- CoIr (P-6m2), no spin: r2SCAN meta-GGA ρ 16.88 g/cm3, energy of cohesion 5.66 eV atom⁻¹, total DOS at the Fermi energy 2.069 per eV per atom
- IrLuBr (P3̄m1): r2SCAN+rVV10 ρ 9.67 g/cm3, energy relative to competing phases 131 meV per atom, energy of cohesion 5.85 eV atom⁻¹, total DOS at the Fermi energy 0.34 per eV per atom
- VFeTe₂ (Pmna): r2SCAN+rVV10 ρ 6.34 g/cm3, energy relative to competing phases 67 meV per atom, energy of cohesion 4.06 eV atom⁻¹, total DOS at the Fermi energy 0.12 per eV per atom
- Ir₃Fe (I4/mmm): r2SCAN meta-GGA ρ 19.05 g/cm3, energy relative to competing phases 16 meV per atom, energy of cohesion 6.61 eV atom⁻¹ [lab value: Ir3Fe (chengdeite, Pm-3m): density 19.3 g/cm³ (X-ray density)]
- GaCuTi₂ (P4/mmm): r2SCAN meta-GGA ρ 6.37 g/cm3, energy relative to competing phases 28 meV per atom, energy of cohesion 4.37 eV atom⁻¹, total DOS at the Fermi energy 0.51 per eV per atom
- Co3Ga (Fm-3m): r2SCAN meta-GGA ρ 8.96 g/cm3, energy relative to competing phases 11 meV per atom, energy of cohesion 4.34 eV atom⁻¹, total DOS at the Fermi energy 0.76 per eV per atom
- Cu8Ga7SbO16 (P1): r2SCAN meta-GGA ρ 5.94 g/cm3, energy relative to competing phases 207 meV per atom, energy of cohesion 4.36 eV atom⁻¹
- Ni₉Mn₂Nb (P4/mmm): r2SCAN meta-GGA ρ 8.79 g/cm3, energy relative to competing phases 36 meV per atom, energy of cohesion 4.76 eV atom⁻¹, total DOS at the Fermi energy 0.60 per eV per atom